{"formula": "pristine monoclinic HfO2(-111)", "case": "one impact of a neutral 25 eV Ar atom, incident at 30° from the normal, on a line that passes 1.97 Å from O 1.0 Å below the top and 0.48 Å from Hf 1.5 Å below the top, slab at 0 K", "xc": "r2SCAN molecular dynamics", "remark": "not checked against measurements; one trajectory, not a mean", "kinetic energy retained by the reflected argon [eV]": 13.33, "energy ratio E1/E0 of the scattered Ar projectile [%]": 53.3, "polar emission angle of reflected argon, measured from the target normal [°]": 27, "scattering angle θ of reflected argon (from the direction of incidence) [°]": 123}
{"formula": "self-supported h-BN sheet one atomic layer thick", "case": "one impact of a neutral 25 eV Ar atom, incident along the normal, aimed at a point 0.1 Å from the middle of the widest gap between the top atoms, on a line that passes 1.35 Å from N at the top and 1.38 Å from B at the top, slab at 0 K", "xc": "r2SCAN molecular dynamics", "remark": "not checked against measurements; one trajectory, not a mean", "kinetic energy retained by the reflected argon [eV]": 1.33, "energy ratio E1/E0 of the scattered Ar projectile [%]": 5.3, "polar emission angle of reflected argon, measured from the target normal [°]": 6, "scattering angle θ of reflected argon (from the direction of incidence) [°]": 174}